Calculations on AsSeS (C2/m) with r2SCAN+SOC (remark: The undoped crystal's own electrons and holes change the coefficient by 10 μV/K or more up to 10¹⁹ per cm³ at 600 K and up to 10²⁰ at 900 K, and the second set's often at heavier doping and lower temperature too. Those values, of which some even have their sign reversed, hang on the gap, and on giving electrons and holes the same relaxation time. r2SCAN usually makes a gap too narrow. HSE06 gives these bands a gap of 0.69 eV) yield an intrinsic electrical conductivity in the most conductive direction divided by the relaxation time at 300 K of 0.0071 ×10¹⁸ per Ω m s, an intrinsic electrical conductivity in the most conductive direction divided by the relaxation time at 600 K of 0.61 ×10¹⁸ per Ω m s, an intrinsic electrical conductivity in the most conductive direction divided by the relaxation time at 900 K of 3.6 ×10¹⁸ per Ω m s, a second-largest principal value of intrinsic σ/τ at 300 K of 0.0040 ×10¹⁸ per Ω m s, a second-largest principal value of intrinsic σ/τ at 600 K of 0.31 ×10¹⁸ per Ω m s and a second-largest principal value of intrinsic σ/τ at 900 K of 1.6 ×10¹⁸ per Ω m s. Calculations on RbGaSbH (P3m1) with r2SCAN+rVV10 (remark: without LO-TO splitting) yield a highest optical phonon frequency at Γ of 1622 cm-1. In the lab, ZnSe (F-43m) shows a refractive index of 2.66 (at 588 nm). In the lab, ZnSe (cubic, F-43m) shows an electronic permittivity of 5.9. Calculations on 6H-zinc selenide with r2SCAN yield a high-frequency dielectric constant of 6.37, an ionic contribution to the dielectric constant of 3.03, a refractive index n of 2.52, a birefringence magnitude of 0.005, a normal-incidence reflectivity from ε∞ of 0.187 and an electronic polarizability αe of 6.97 Å³ per formula unit. With HSE06+SOC, we obtain for holes in SrMgGe2O6 (C2/c) (remark: The holes are so heavy that they may hop rather than move in bands, which the calculation assumes) a thermopower at 300 K for a doping level of 1e+18 cm⁻³ of 772 μV K⁻¹, a thermopower at 300 K for a doping level of 1e+19 cm⁻³ of 573 μV K⁻¹, a thermopower at 300 K for a doping level of 1e+20 cm⁻³ of 375 μV K⁻¹ and a thermopower at 300 K for a doping level of 1e+21 cm⁻³ of 174 μV K⁻¹.